* niobium diboride (space group P6/mmm, No. 191), one O atom captured by the B monovacancy: RPBE on rescaled r²SCAN geometries (remark: not checked against measurements; the real crystal is probably full of vacancies, unlike this ideal one) common logarithm of the vacancy content per matrix atom that puts half of the O in O–vacancy complexes at 100 °C -15.4, common logarithm of the vacancy content per matrix atom that puts half of the O in O–vacancy complexes at 400 °C -9.0, common logarithm of the vacancy content per matrix atom that puts half of the O in O–vacancy complexes at 800 °C -6.0
* a single Al adatom on bare GaAs(110): r²SCAN+rVV10 (remark: this method missed its lab check on barriers) Ed (hopping, easiest direction) 0.216 eV, adatom migration barrier for hopping in the second most favourable direction 0.721 eV
* reactant complex of the gas-phase silylation Cu(acac)2 + SiH2Cl2 → Cu(SiHCl2)(acac) + Hacac, doublet; Hacac: acetylacetone (enol), acac: acetylacetonate: ωB97X-D3(BJ) d(Cu–O) for the bond broken by the reaction 1.93 Å, Cu-O Mayer bond order (bond broken by the reaction) 1.16, d(H–Si) for the bond broken by the reaction 1.47 Å, H-Si Mayer bond order (bond broken by the reaction) 0.94, r(Cu–Si) for the bond made in the reaction 3.63 Å, Mayer bond order of the Cu–Si bond formed in the reaction 0.00
* α-quartz silicon(IV) oxide, copper–aluminum defect pair (Cu_i–Al_Si), in its lowest form at each charge: r²SCAN (remark: not checked against measurements) V_rel (q = +1, EF = VBM) 13.4 Å^3, trace of the relaxation volume tensor for q = +1, EF at the CBM 28.3 Å^3
* rhombohedral barium titanium oxide, chromium interstitial: HSE (remark: a lower state may be missing; less sure for a partly filled d or f shell; the host's gap is unsure; this method missed its lab check) (+2/0) charge transition level above the VBM 3.70 eV, (+2/0) charge transition level below the CBM 0.46 eV
* carborundum (space group P6_3mc, No. 186), interstitial O atom at the C-type core of the Frank partial of vacancy character, 4H polytype, Burgers vector 1/4[0001], line along ⟨11-20⟩, fault plane (0001), lowest core structure found, one defect per 12.3 Å of line: r²SCAN (remark: not checked against measurements) +2/+1 charge-state transition energy at the dislocation core, referenced to the bulk valence band edge 0.96 eV, +1/0 charge-state transition energy at the dislocation core, referenced to the bulk valence band edge 1.27 eV, ε(0/-2) − E_VBM in the bulk 2.03 eV
* reaction of adsorbed IrCl3 with adsorbed B to give adsorbed IrCl2 and adsorbed BCl on Ir(111) pre-covered with 21.3 B atoms per nm², 1.03 nm² cell: harmonic transition-state theory on RPBE//rev-vdW-DF2 (remark: the surface itself rearranges; it may split as it lands; the saddle has no imaginary mode on a rigid slab; the layer rearranges into a higher form than its reference, and a lower one may exist; the search may have missed a lower arrangement of the layer; the barrier may be too low, as DFT didn't follow the whole path; may be too fast, as any rise to the separated fragments isn't counted) log10 of the forward reaction rate per site in s⁻¹ at unit coverages and 200 °C 13.0, log10 of the forward reaction rate per site in s⁻¹ at unit coverages and 300 °C 13.1, log10 of the forward reaction rate per site in s⁻¹ at unit coverages and 400 °C 13.1
* Si3H8* → SiH3SiHSiH3* + H* on CsCl-type RuSi(110), Ru/Si termination, 6.2 CO per nm² precoverage, 0.97 nm² cell: harmonic transition-state theory on RPBE//rev-vdW-DF2 (remark: it may split as it lands; the barrier may be too high, as the path starts above the reactants' lowest state; the reactant is unbound in this method, so this means little) decadic logarithm of the forward rate coefficient in s⁻¹ at 200 °C 0.6, decadic logarithm of the forward rate coefficient in s⁻¹ at 300 °C 2.8, decadic logarithm of the forward rate coefficient in s⁻¹ at 400 °C 4.3
* 2H-aluminium nitride, yttrium–yttrium defect pair (Y_Al–Y_Al), charge -1, spin 1/2, about Cs symmetry, nucleus: Al with 4 N at 1.79 to 1.92 Å, 3.28 Å from the atom with the most spin: HSE (remark: the isotropic part lacks core polarization) smallest-magnitude principal component of A(²⁷Al) 9.89 MHz, intermediate-magnitude principal component of A(²⁷Al) 10.5 MHz, largest-magnitude principal value of the ²⁷Al hyperfine tensor 11.6 MHz
* a-Ga-Zn-O (cation ratio Ga:Zn = 1:5), Zn atom (bonded to 3 O; to 4 O without the defect; 2.43 Å from the defect) at an O vacancy holding one H (charge +1; as H on metal; the missing O was bonded to 5 Zn; nearest metals Zn at 2.1 Å, Zn at 2.1 Å, Zn at 2.4 Å, Zn at 2.4 Å and Zn at 2.8 Å): r²SCAN (remark: not checked against measurements; a learned potential made the glass; without the cell's charged background, about 0.2 eV higher per unit of positive charge; with the core hole its sign may differ) initial-state ΔBE(Zn 1s) vs. the Zn mean in the defect-free film 1.11 eV, initial-state contribution to the Zn 1s binding energy shift, referenced to the same atom with no defect present 0.94 eV
* oxygen vacancy near the HfO2/Si(001) interface, 2.7 Å into the amorphous HfO2 from interface 1, the upper (001) face of Si against HfO2, total charge +1, reaction: H in the O vacancy → the vacancy + H on a nearby anion: r²SCAN (remark: one path at one site in one model; not checked against measurements) forward barrier height 2.71 eV, reverse barrier 0.79 eV, reaction energy, ΔE 1.91 eV
* gaseous Ta(OEt)2, name: diethoxotantalum: G0W0@ωB97X-D3(BJ)//ωB97X-D3(BJ) (remark: not checked against measurements; a ground state's spin is unsure) ionization energy of occupied level 7, counted from the highest, degenerate levels grouped 13.5 eV, ionization energy of occupied level 8, counted from the highest, degenerate levels grouped 13.8 eV, ionization energy of occupied level 9, counted from the highest, degenerate levels grouped 14.4 eV, ionization energy of occupied level 10, counted from the highest, degenerate levels grouped 14.7 eV, ionization energy of occupied level 11, counted from the highest, degenerate levels grouped 15.6 eV, ionization energy of occupied level 12, counted from the highest, degenerate levels grouped 16.3 eV
* Hf0.5Zr0.5O2/SiO2 on Si(001), O atom (bonded to 3 Zr at 2.04 to 2.48 Å and 1 Hf at 2.07 Å; 0.2 Å from the defect's centre; 2.7 Å into the amorphous Hf0.5Zr0.5O2 from the SiO2/Hf0.5Zr0.5O2 interface nearest the channel's lower face) at an O vacancy (charge +2; 2.8 Å into the amorphous Hf0.5Zr0.5O2 from the SiO2/Hf0.5Zr0.5O2 interface nearest the channel's lower face) in a stack: PBEsol ΔSCF on HSE06 geometries (remark: atoms' shifts narrowly missed their lab check; one small model of the interface; atoms move off their sites; the defect has rebonded away from its first site; a final state kept from drawing electrons into an empty level; includes this model's interface dipole) O 1s binding energy shift with respect to the average peak position within the amorphous SiO2 on top of the channel without the defect -0.70 eV, initial-state effect on the O 1s core-level shift relative to the mean O 1s line of pristine amorphous SiO2 on the channel's upper face 0.66 eV, final-state effect on the O 1s core-level shift relative to the mean O 1s line of pristine amorphous SiO2 on the channel's upper face -1.36 eV
* C_2O≡Si• near the interface of SiO2 on 3C-SiC(001), 0.8 Å into the 3C-SiC from interface 1: r²SCAN (remark: one site in one model; the same calculation in HSE06 failed its lab check) transition level above valence band of 3C-SiC (+1/0) 1.30 eV
* the reaction Ti(CH3)2Cp2* → Ti(CH2)(CH3)Cp2* + H* on Si-terminated C54-TiSi2(111) precovered with 8.8 Cl per nm², 1.82 nm² cell: RPBE//rev-vdW-DF2 (remark: the surface itself rearranges; the layer rearranges into a lower form than its reference; the barrier may be far too high, as the path may not begin at the reactant's lowest pose; counts from the reactant's rearranged layer; the top may be too high, as its layer is in a higher form than the reactant's; may include a further rebuilding of the surface; only an estimate, as no saddle converged; the reactant is unbound in this method, so this means little) forward barrier Ea,fwd, referenced to the adsorbed reactant 3.21 eV
* a-Ga-Zn-O (cation ratio Ga:Zn = 1:2), Zn atom (bonded to 4 O; 2.44 Å from the defect) at an O vacancy holding one H (charge -1; as H on metal; the missing O was bonded to 1 Ga and 2 Zn; nearest metals Zn at 1.5 Å, Ga at 1.6 Å, Zn at 1.9 Å, Ga at 3.2 Å and Zn at 3.2 Å): r²SCAN (remark: such values missed their lab check; a learned potential made the glass; metals trap two of the electrons, and in HSE06 such forms are almost never as stable as charge +1) C_Q(⁶⁷Zn) 20.3 MHz, quadrupole asymmetry parameter η 0.45